First-principles data

Sn₂ZrBa₃O₉ (P4/mmm) was studied in PBE, where its mean electron mass equals 0.24 electron masses.